Calculated properties

## Fm-3m Au(100) on I-42m Cu2ZnSiTe4(001)
r²SCAN+rVV10 results
remark: this method failed a lab check: work of separation
ideal work of separation: 1.21 J m-2

## RbH(100)/InSb(100) interface
r²SCAN+rVV10 results
ideal work of separation: 0.500 J m-2
closest atomic contact across the interface: 1.86 Å
interface dipole barrier: -2.53 eV